formula & space group & case & method & remark & result \\
\hline
gaseous Si(OMe)3(O2CH) & - & name: (formato)trimethoxysilane & binary-encounter-Bethe (BEB) theory on G0W0 levels//ωB97X-D3(BJ) & not checked against measurements & Maxwellian electron-impact ionization rate coefficient at T$_e$ = 2 eV 2.5e-16 m³/s; Maxwellian electron-impact ionization rate coefficient at T$_e$ = 3 eV 2.6e-15 m³/s; Maxwellian electron-impact ionization rate coefficient at T$_e$ = 5 eV 2e-14 m³/s; Maxwellian electron-impact ionization rate coefficient at T$_e$ = 10 eV 1.2e-13 m³/s \\
In$_3$AlAs$_4$ & P$\bar{4}$3m & point defect Pd$_{\mathrm{In}}$, an ordered alloy & HSE06 & - & ZPL energy for electron capture by the 0 charge state 0.52 eV; Franck–Condon relaxation energy on electron trapping by the 0 charge state 0.16 eV; mean phonon energy of the q → q − 1 electron-capture transition with q = 0 24 meV; lower-bound Huang-Rhys factor for capture of an electron by the defect with charge 0 6.7; classical activation energy for non-radiative electron capture by a centre of charge 0 0.20 eV; photoluminescence peak energy for radiative recombination of a conduction-band electron with the defect in charge state 0 0.36 eV \\
4H-SiC & P63mc & Mg on Si's site next to Si on C's site, 4H polytype, charge 0, on the Si site with 4 C at 1.88 to 1.89 Å and the C site with 4 Si at 1.89 Å, atom: C with 3 Si at 1.82 to 1.88 Å and 1 Mg at 2.02 Å, 2.0 Å from the defect & HSE06 ΔSCF on r²SCAN geometries & such values missed their lab check & carbon 1s core-electron binding energy minus its value at the same site in the defect-free lattice -0.98 eV; C 1s binding energy minus its site-averaged value in the defect-free lattice -1.00 eV \\
In$_2$O$_3$ (amorphous) & - & In atom (with a share of the trapped electrons; neighbours O at 2.13, 2.23, 2.27 and 2.31 Å; nearest metal In at 2.85 Å; 1.89 Å from the defect) at an O vacancy holding one H (charge -1; as H on metal; the missing O was bonded to 3 In; nearest metals In at 1.7 Å, In at 1.9 Å, In at 2.2 Å, In at 3.3 Å and In at 3.7 Å) & HSE06 ΔSCF on r²SCAN geometries & not checked against measurements; a learned potential made the glass; the structure isn't a minimum in HSE06; it may ionize in a larger cell; metals trap two of the electrons, and in HSE06 such forms are almost never as stable as charge +1; without the cell's charged background, about 0.2 eV higher per unit of positive charge & indium 3d core-level binding energy minus its mean value in the film without defects -0.17 eV \\
ClF$_3$ adsorbed on monolayer WSe$_2$ (freestanding) & - & coverage 0.66 per nm², intact & r²SCAN+rVV10 & - & min. d(Cl–Se), adsorbate Cl to surface Se 2.83 Å; largest change in Cl–F bond distance upon adsorption 0.054 Å \\
α-quartz silicon(IV) oxide & - & F$_{\mathrm{O}}$–C$_{\mathrm{O}}$, net spin 1 μB at charge +2 and 0 μB at charge +1, in a metastable form at charge +1 & r2SCAN & one charge is never the lowest (negative U); a lower electronic state was found; the pair isn't bound at some charges & mass-weighted lattice relaxation ΔQ between the +2 and +1 charge states 7.95 amu^½ Å; largest atomic displacement between the +2 and +1 charge states 1.03 Å \\
hafnium zirconate & Pc & Y$_{\mathrm{Hf}}$–W$_{\mathrm{Hf}}$, polar orthorhombic phase, Hf and Zr in alternate (001) planes, charge -1, spin 1, about C1 symmetry, nucleus: O with 1 W at 2.06 Å, 2 Zr at 2.11 to 2.22 Å and 1 Y at 2.35 Å, 2.06 Å from the atom with the most spin & r²SCAN on HSE06 geometries & - & quadrupolar coupling constant χ of oxygen-17 -2.66 MHz; spin-up minus spin-down electron count in the atom's Voronoi cell 0.065 electrons \\
porous organosilicate glass (SiCOH) with two methyl groups to three Si (modelled as Si27C18O45H54) & - & one NO molecule, at one cell's lowest site, centred 2.9 Å from the nearest atom of the undisturbed glass, closest contact O to H 2.90 Å, at rest & r²SCAN+rVV10 & the glass is a bond-switching model; the search can miss sites where the gas takes an electron or reacts & ω$_{harm}$ of the guest (highest mode, fixed host) 1980 cm⁻¹; rigid-host harmonic frequency ω of guest mode 2 (in descending order of frequency) 110 cm⁻¹; 3rd highest harmonic frequency of the guest (host atoms fixed) 70 cm⁻¹; 4th highest harmonic frequency from the guest-only partial Hessian 60 cm⁻¹; 5th highest harmonic frequency from the guest-only partial Hessian 30 cm⁻¹ \\
cobalt disilicide & Fm$\bar{3}$m & migration of the In interstitial & PBEsol on r²SCAN geometries & not checked against measurements & activation energy for migration in three dimensions 2.53 eV; formation energy of the highest transition state for In migration, referenced to bulk In 5.71 eV; relative energy of the true interstitial configuration, referenced to the most stable configuration with the atom on a host site 1.43 eV; migration barrier for purely interstitial diffusion, without occupying a host lattice site 2.71 eV \\
amorphous indium-gallium oxide (1:2 In:Ga) & - & Ga atom (bonded to 4 O at 1.80 to 1.90 Å) (the 4th highest in coupling of 5 such), defect-free, quenched sample 6 & r2SCAN & such values missed their lab check; a learned potential made the glass & quadrupole interaction constant C_Q of the ⁷¹Ga nucleus -15.7 MHz; asymmetry parameter η of the electric field gradient tensor 0.78 \\
SiO$_2$/Si(001) under 1.5% biaxial compressive strain & - & O atom (bonded to 2 Si at 1.60 to 1.71 Å with an angle of 140°; 3.0 Å from the defect's centre; 1.8 Å into the amorphous SiO2 from the interface) at interstitial O (charge -1; spin moment 1 μB; 4.1 Å into the amorphous SiO2 from the interface) in a stack & HSE06 ΔSCF & atoms' shifts narrowly missed their lab check; one small model of the interface; the mean of any spin-split line; includes a wider rearrangement of the stack; atoms move off their sites; a lower structure may be missing; not converged with the cell's size & core-level shift (CLS) of O 1s from its mean binding energy inside the pristine (defect-free) amorphous SiO$_2$ -2.08 eV \\
the reaction SiH2I2* → SiH2I* + I* on Si-terminated tetragonal MoSi2(112) precovered with 5.6 I per nm² & - & 1.24 nm² cell & rev-vdW-DF2 & this method missed its lab check on clean surfaces' barriers; the surface itself rearranges; the barrier may be far too high, as the path may not begin at the reactant's lowest pose; the layer rearranges into a higher form than its reference, and a lower one may exist; the search may have missed a lower arrangement of the layer & activation energy (E$_a$) relative to the adsorbed reactant state 1.25 eV \\